Calculated properties

Formula; System; Method; Remark; ΔEB(Zn 1s, initial state) with respect to the pristine-film Zn average [eV]; Initial-state Zn 1s core-level shift (CLS) from the same atom's binding energy in the pristine structure [eV]
melt-quenched amorphous InGaZnO4 (quench rate 270 K/ps); "Zn atom (bonded to 4 O; 3.36 Å from the defect) at an O vacancy holding two H (charge 0; as two H on metals; the missing O was bonded to 1 In, 1 Ga and 2 Zn; nearest metals Ga at 1.9 Å, Zn at 2.1 Å, Zn at 3.1 Å, In at 3.3 Å and In at 3.4 Å)"; r²SCAN; "not checked against measurements; a learned potential made the glass; includes a lasting rearrangement of the glass; with the core hole its sign may differ"; -0.09; 0.12